r2SCAN gives Si substituting for Ru at the Σ7 (321)[-111] symmetric tilt grain boundary in CsCl-type RuAl (substituting for Ru 1.5 Å from the boundary plane, one solute atom per 1.00 nm²) (remark: not checked against measurements; the solute relaxes over 1 Å off that site) a solute binding energy relative to a substitutional site in bulk RuAl, negative if bound of -0.50 eV.